Calculated properties

Crystal; Symmetry; Theory; Maximum integrated spin magnetization within an atomic sphere [μB]
BaCa2CoF8; P2/m; r2SCAN+U; 2.70
Fe1 Zr3; C2/m, No. 12; r2SCAN; 1.71